rhombohedral Ba3Mn2RuO9 in R3m, no. 160 was studied in r2SCAN+U, where its atomic volume equals 13.4 Å³ per atom.